Computed values

| crystal | case | method | remark | change in adsorption energy from the clean surface (positive if weaker) [eV] |
|---|---|---|---|---|
| CH3O adsorbed on the Mo(321) surface precovered with 1.2 × 10^14 C6H6/cm² | simulation cell of 1.67 nm² in the surface plane | RPBE//rev-vdW-DF2 | the same calculation in rev-vdW-DF2 missed its lab check on clean surfaces; the clean surface's cell may differ in width | 0.07 |
| RuCl4 adsorbed on the Ru(0001) surface precovered with 4.9 × 10^14 C2H5/cm² | simulation cell of 1.02 nm² in the surface plane | r²SCAN+rVV10//rev-vdW-DF2 | the same calculation in rev-vdW-DF2 missed its lab check on clean surfaces; the layer rearranges into a higher form than its reference, and a lower one may exist; it may split as it lands; the layer has a lower arrangement that the search missed; the search may have missed a lower arrangement of the layer; may be bound too weakly, as this method favours another spin | 1.97 |
| Co(iPr-amd)2 adsorbed on Si-terminated CoSi2(111) precovered with 6.1 Co per nm² | 1.49 nm² cell, iPr-amd: N,N'-diisopropylacetamidinate | optB88-vdW//rev-vdW-DF2 | the same calculation in rev-vdW-DF2 missed its lab check on clean surfaces; the program warned about an electronic state; it binds differently on the clean surface | -1.21 |
| atomic N adsorbed on Rh(111) precovered with 1.9 (MeCp) per nm² | 1.57 nm² cell | optB88-vdW//rev-vdW-DF2 | the same calculation in rev-vdW-DF2 missed its lab check on clean surfaces; the clean surface's cell may differ in width | -0.02 |
| NH2 adsorbed on Ir(111) precovered with 1.9 hfac per nm² | 1.61 nm² cell, hfac: hexafluoroacetylacetonate | r²SCAN+rVV10//rev-vdW-DF2 | the same calculation in rev-vdW-DF2 missed its lab check on clean surfaces; the layer rearranges into a higher form than its reference, and a lower one may exist; the clean surface's cell may differ in width | -0.22 |
| SiH3N(CH3)2/CoSi(100) (Co/Si termination, Cp precoverage 1.9 nm⁻²) | simulation cell of 1.56 nm² in the surface plane | r²SCAN+rVV10//rev-vdW-DF2 | the same calculation in rev-vdW-DF2 missed its lab check on clean surfaces; it may split as it lands; an adsorbed state may be short-lived; the slab's lower magnetic state isn't used; the clean surface's cell may differ in width | 0.19 |
| Cu(Me-amd) adsorbed on Al-terminated θ-CuAl2(001) precovered with 2.7 CH3CH(CH2)CH3 per nm² | 1.46 nm² cell, Me-amd: N,N'-dimethylacetamidinate | r²SCAN+rVV10//rev-vdW-DF2 | the same calculation in rev-vdW-DF2 missed its lab check on clean surfaces; the surface itself rearranges; an adsorbed state may be short-lived; the search may have missed a lower arrangement of the layer | -0.22 |
| AlH(CH3)2* on Al/Ir-terminated IrAl(110) precovered with 7.8 Cl*/nm² | simulation cell of 1.02 nm² in the surface plane | r²SCAN+rVV10//rev-vdW-DF2 | the same calculation in rev-vdW-DF2 missed its lab check on clean surfaces; an adsorbed state may be short-lived; it may split as it lands; a bond is so stretched that an adsorbate may be little more than its pieces; it binds differently on the clean surface | 1.30 |